First-principles data

Within PET-OMat-S (machine-learned potential), MnCo₆Pt (space group No. 123) (+2% [110] uniaxial strain) is found to have a volume of 11.8 Å^3/atom. FeCrSiGe (space group No. 4) (+1% biaxial strain parallel to (100)) was studied in MACE-MPA-0 (machine-learned potential), where its elastic strain energy equals 1.982 meV atom⁻¹ and its average in-plane stress (tensile positive) equals 2.512 GPa. SrRuO3 (space group C2/m) was studied in PBEsol (remark: doubtful: it includes the strain energy of another functional's geometry), where its enthalpy of formation equals -1.86 eV per atom. Tl₃ZnCl₅ (space group No. 140) was studied in LDA (remark: doubtful: it includes the strain energy of another functional's geometry), where its enthalpy of formation equals -1.26 eV per atom. ordered W₀.₅Mo₀.₅N (space group No. 156) (+1.5% biaxial strain parallel to (0001), zero out-of-plane strain) was studied in PBE (remark: doubtful), where its elastic strain energy equals 9.992 meV atom⁻¹. Within SevenNet-0 (machine-learned potential), Hf8C3N3 (space group C2/m) (C2/m order with 33% unlike pairs) is found to have a volume of 13.9 Å^3/atom. Within rev-vdW-DF2, PdTe₂ (palladium ditelluride) (space group No. 194) (remark: doubtful) is found to have an energy difference ΔE vs. the pyrite-type (Pa-3) polymorph of 131.1 meV atom⁻¹. Within PBE+D3(BJ), Hf₃V₂Se₁₀ (space group No. 164) (-3% biaxial strain parallel to (0001)) is found to have a computed bandgap of 0.00 eV. cotunnite-type CaH2 (space group Pnma) (+2.25% shear strain between [001] and [100]) was studied in PET-OMAD-S (machine-learned potential), where its elastic strain energy equals 0.630 meV atom⁻¹ and its shearing stress equals 0.782 GPa. ordered Sn₀.₅Ge₀.₅O₂ (space group No. 150) was studied in r2SCAN, where its effective mass of electrons equals 0.44 m₀. LaYAl2O6 (space group R32) was studied in PBE, where its volume equals 10.8 Å^3/atom. YCr6Ge6 (space group P6/mmm) (+0.5% uniaxial strain along [0001]) was studied in PET-OMAD-S (machine-learned potential), where its volume equals 13.9 Å^3/atom. cubic cadmium telluride was studied in r2SCAN+D4 (remark: doubtful: it includes the strain energy of another functional's geometry), where its total energy with respect to the NaCl-type structure equals -143.1 meV atom⁻¹. Fe₃Co₂Ni (space group No. 123) (-3.6% biaxial strain parallel to (001)) was studied in PBEsol, where its volume equals 11.1 Å^3/atom. Within LDA, Cd₂SnGeAs₄ (space group No. 1) is found to have a computed bandgap of 0.00 eV. CrTiZrN₃ (space group No. 44) (+2% biaxial strain parallel to (001), zero out-of-plane strain) was studied in PBE, where its net magnetic moment μ equals 0.38 Bohr magnetons per atom.